Simulation summary

Cs2CuNbTe4 [Fddd] | r2SCAN+rVV10 | density 5.00 g/cm³ | energy above competing phases 5 meV/atom | cohesive energy 3.63 eV/atom
Ag14AlSn [Amm2] | r2SCAN | density 9.77 g/cm³ | energy above competing phases 35 meV/atom | cohesive energy 2.92 eV/atom | states at Fermi level 0.24 per eV per atom
Na12BiNb3O16 [R3m] | r2SCAN | density 4.30 g/cm³ | energy above competing phases 6 meV/atom | cohesive energy 4.70 eV/atom
hafnium tungsten carbide (Hf2WC3) [P6_3/mmc] | r2SCAN | density 13.78 g/cm³ | energy above competing phases 11 meV/atom | cohesive energy 8.06 eV/atom | states at Fermi level 0.02 per eV per atom
IrNi7As7TeSe8 [P1] | OFR2 | density 7.75 g/cm³ | states at Fermi level 0.56 per eV per atom
B15PN16 [P-3m1] | HSE06+D3 | density 2.15 g/cm³ | energy above competing phases 77 meV/atom
strontium nickel niobium oxide (Sr2NiNbO6) [I4/m] | r2SCAN | density 5.86 g/cm³ | energy above competing phases 5 meV/atom | cohesive energy 5.86 eV/atom | states at Fermi level 0.10 per eV per atom
V-Zn compound VZn [Cmme], no spin | r2SCAN | density 7.10 g/cm³ | cohesive energy 3.08 eV/atom | states at Fermi level 0.843 per eV per atom